Crystal, Space group, System, Method, WF [eV]
Au6CuIn2, P42/mnm, "(001) surface, 8.0 Å film", HSE06 hybrid DFT, 4.5
LaNiAs2(100) surface, P4/nmm, t_film = 9.9 Å, mBEEF, 3.9
YPd2Ga(100) surface, Pnma, t_film = 10.9 Å, r²SCAN+SOC, 4.3
Zr4FeGa(110) surface, P4/mcc, t_film = 9.1 Å, HSE06 hybrid DFT, 3.1
SrAg5In(100) surface, I-4m2, t_film = 10.8 Å, HSEsol, 4.0
HfSbTe(100) surface, Immm, t_film = 7.7 Å, AM05, 4.1
AgSnMnTe3, -, "(001) film, ≈9-Å-thick layer with the outermost Te substituted by Se, indices in the ordered crystal's lattice basis", r2SCAN meta-GGA, 5.2
Pd6Ag2B(111) surface, Fm-3m, t_film = 18.5 Å, r2SCAN meta-GGA, 4.9
V5GaGe2(101) surface, I4/mcm, t_film = 10.6 Å, r2SCAN meta-GGA, 4.4
YMnSiN(100) surface, P4/nmm, t_film = 7.2 Å, r2SCAN meta-GGA, 3.7
HfTi2Te6, P-31m, "sheet, 4-layer", HISS, 4.8
Ta3C2(10-11) surface, R-3c, t_film = 9.0 Å, DFT (PBEsol), 3.7
Sc6ZnAl5, Cmmm, "(010) surface, 21.2 Å film", HSE06 hybrid DFT, 3.8
CaLaZnIn(110) surface, F-43m, t_film = 10.7 Å, HSE06 hybrid DFT, 3.4
Sc2Pd2Sn(100) surface, P4/mbm, t_film = 3.7 Å, HSE06 hybrid DFT, 4.0
Sc3Zr(110) surface, P4/mmm, t_film = 4.5 Å, r2SCAN meta-GGA, 3.0